| crystal | symmetry | method | formation enthalpy [eV atom⁻¹] |
|---|---|---|---|
| IrSnTe<sub>4</sub> | No. 12 | DFT-HSE06 | -0.29 |
| Nb<sub>4</sub>CN<sub>3</sub> | No. 35 | DFT-r2SCAN | -1.09 |